DFT (PBEsol) predicts that tetragonal MgY5Sc4 [P4/mmm, #123] has an electronic density of states near the Fermi level (within about 0.2 eV) of 1.631 states/eV per atom.
rVV10 predicts that a two-dimensional structure of monoclinic Hf2S3Te [C2/m, #12] (2 layers) has an electronic density of states near the Fermi level (within about 0.2 eV) of 0.102 states/eV per atom.